At the DD-r2SCAN level, N replacing O in magnesium monoxide (Fm3̄m) (net spin 1 μB at charge 0 and 0 μB at charge -1) (remark: such values missed their lab check) shows a vertical PL energy, conduction band electron captured by the defect at q = 0 of 3.55 eV, a vertical photoionization energy for electron emission from charge state -1 of 6.31 eV, a vertical emission energy for radiative hole capture at charge state -1 of 2.32 eV and a vertical hole photoionization energy of the defect in charge state 0 of 5.07 eV.
At the HISS level, Rh replacing Ti in tetragonal strontium titanium trioxide (I4/mcm) (net spin 1 μB at charge 0 and 0 μB at charge -1) (remark: depends on the cell's size; may include a distortion of the host itself; such values missed their lab check) shows a vertical PL energy, conduction band electron captured by the defect at q = 0 of 1.54 eV, a vertical photoionization energy for electron emission from charge state -1 of 3.42 eV, a vertical emission energy for radiative hole capture at charge state -1 of 0.64 eV and a vertical hole photoionization energy of the defect in charge state 0 of 2.52 eV.
According to HISS, Cl replacing S in tungstenite (tungsten(IV) sulfide) (P6₃/mmc) (net spin 0 μB at charge +1 and 1 μB at charge 0) (remark: such values missed their lab check) has a vertical PL energy, conduction band electron captured by the defect at q = +1 of 0.35 eV, a vertical photoionization energy for electron emission from charge state 0 of 1.05 eV, a vertical emission energy for radiative hole capture at charge state 0 of 0.60 eV and a vertical hole photoionization energy of the defect in charge state +1 of 1.30 eV.
At the HSE06 level, an interstitial B atom in quartz (silicon(IV) oxide) (P3₂21) (net spin 1 μB at charge +2 and 0 μB at charge +1, in a metastable form at charge +2) (remark: one charge is never the lowest (negative U); such energies were too low in their lab check) shows a vertical PL energy, conduction band electron captured by the defect at q = +2 of 4.23 eV and a vertical hole photoionization energy of the defect in charge state +2 of 3.59 eV.